Within r²SCAN, F on O's site in amorphous In-Zn oxide (In:Zn = 1:1) (at an O site originally bonded to Zn at 1.93 Å, Zn at 1.95 Å, In at 2.05 Å, Zn at 2.18 Å, Fermi level at the conduction band minimum, against ½F2 and ½O2) (remark: a learned potential made the glass; not checked against measurements; one site in one model) is found to have a formation energy (charge +1) of -1.45 eV.
gaseous Mo(CF3)Cl5⁻ (doublet, anion of: pentachloro(trifluoromethyl)molybdenum) was studied in ωB97X-D3(BJ), where its Mo-C distance equals 2.210 Å, its shortest Mo-Cl distance (center to ligand) equals 2.286 Å, its longest Mo-Cl distance (center to ligand) equals 2.398 Å, its smallest C-Mo-Cl angle equals 74 degrees, its largest C-Mo-Cl angle equals 153 degrees and its smallest Cl-Mo-Cl angle equals 80 degrees.
Within optB88-vdW//r2SCAN+rVV10, the reaction O-[C4H12NSi]* + AlMe3 → O-AlMe2* + [C4H12NSi]Me (AlMe3 = trimethylaluminium) at a full inhibitor layer of bis(dimethylamino)dimethylsilane (bound by SiMe2(NMe2)2 + H* → SiC4H12N* + C2H7N; 1.8 per nm²) on OH-terminated amorphous Al2O3 (7.2 OH nm⁻²) (lateral cell area: 1.11 nm²) (remark: not checked against measurements; from a constrained structure, not a true saddle; one patch of a glass that a learned potential made; the slab has a lower form) is found to have a transition-state energy (relative to the separated reactants) of 0.30 eV and an activation barrier (from the adsorbed state) of 2.00 eV.
Within ωB97X-D3(BJ), gaseous In(SiMe3)Cl2⁺ (doublet, cation of: dichloro(trimethylsilyl)indium) is found to have a Hirshfeld charge on the In atom of 0.67 e, a Hirshfeld charge on the trimethylsilyl ligand of 0.59 e, a Hirshfeld charge on each Cl atom of -0.13 e, a Hirshfeld spin population on the In atom of 0.29, a Hirshfeld spin population on the trimethylsilyl ligand of 0.45 and a Hirshfeld spin population on each Cl atom of 0.13.
the IrCl4 + O⁻ channel of DEA to gaseous IrOCl4 was studied in B2GP-PLYP-D3(BJ)//ωB97X-D3(BJ) (remark: not checked against measurements), where its thermochemical threshold energy at 0 K equals 1.90 eV.
Within HSE06 on r2SCAN geometries, an O atom (bonded to 1 In, 1 Ga and 2 Zn at 2.02 to 2.11 Å) in amorphous In-Ga-Zn oxide (In:Ga:Zn = 1:1:2) (defect-free, quenched sample 4) (remark: such values missed their lab check; a learned potential made the glass; the sign means little, as η is near 1) is found to have a quadrupole coupling C_Q of ¹⁷O of 3.77 MHz.
perovskite-phase SrTiO3 with Mg occupying 1 of the Sr sites in 8 formula units (stress-free, space group Amm2, pseudocubic axes a ≤ b ≤ c) was studied in LDA (remark: the same calculation in PBEsol on the r2SCAN+rVV10 structure missed its lab check), where its optical permittivity along a equals 6.12, its optical permittivity along b equals 5.81 and its optical permittivity along c equals 5.81.
Within CCSD(T)//ωB97X-D3(BJ), dissociative electron ionisation of an isolated IrOF4 molecule giving neutral IrOF3, F⁺ and 2 outgoing electrons (remark: not checked against measurements; some of this molecule's thresholds have a large triples correction) is found to have a thermochemical threshold energy at 0 K of 19.75 eV.